Computed values

the surface reaction Al(CH₃)₃I* → Al(CH₃)₃* + I* over θ-CuAl₂(101) (Al/Cu termination) was studied in RPBE//rev-vdW-DF2 (remark: only an estimate, as no saddle converged), where its activation energy from the adsorbed reactant equals 0.06 eV.
Within r2SCAN+rVV10//rev-vdW-DF2, RhO(hfac)* -> Rh(hfac)* + O* on the Rh(211) surface (hfac: hexafluoroacetylacetonate) (remark: the same calculation in rev-vdW-DF2 missed its lab check; the slab's lower magnetic state isn't used) is found to have an activation energy from the adsorbed reactant of 0.59 eV.
the reaction Ir(EtCp)(chd)* → Ir(cyclo[C(CHCH3)CHCHCHCH])(chd)* + H* on Ir(211) precovered with 5.5 H per nm² (1.82 nm² cell, chd: 1,3-cyclohexadiene) was studied in rev-vdW-DF2 (remark: this method missed its lab check on clean surfaces' barriers; an adsorbate's ring lies on the surface, and has nearly left its metal), where its activation energy from the adsorbed reactant equals 0.74 eV.
the elementary step Al(CH₃)₂Cl* → Al(CH₃)₂* + Cl* on Al₃Sc(111) (Al/Sc termination) precovered with 3.0 cyclopentadienyl (Cp) per nm² (2.03 nm² cell) was studied in r2SCAN+rVV10//rev-vdW-DF2 (remark: the same calculation in rev-vdW-DF2 missed its lab check on clean surfaces' barriers; the surface itself rearranges; the saddle has no imaginary mode on a rigid slab; may include a further rebuilding of the surface), where its activation energy from the adsorbed reactant equals 0.32 eV.